Simulation summary

stannite Cu$_{2}$GeHgS$_{4}$ (space group I$\bar{4}$2m); r2SCAN; optical dielectric constant calculated with r2SCAN: 10.51
KLiSe2O7 (space group P-1); r2SCAN; optical dielectric constant calculated with r2SCAN: 2.62